Computed values

PBEsol run on hcp Tc finished: elastic constant C13 = 205.4 GPa, elastic constant C33 = 589.8 GPa, elastic constant C44 = 147.0 GPa, Poisson's ratio (Hill average) = 0.296, longitudinal speed of sound in a polycrystal = 6.801 km/s, transverse speed of sound in a polycrystal = 3.660 km/s; vs experiment: Poisson's ratio 0.316 (hcp, polycrystal, 78 K), longitudinal speed of sound 6.22 km/s (hcp, polycrystal, 298 K), transverse speed of sound 3270 m/s (hcp, polycrystal, 298 K)
PBE+D3 run on zinc-blende CdTe, at 4 gigapascals finished: computed band gap = 0.99 eV; vs experiment: CdTe (zincblende, F-43m) at ambient pressure: band gap 1.49 eV (298 K, direct)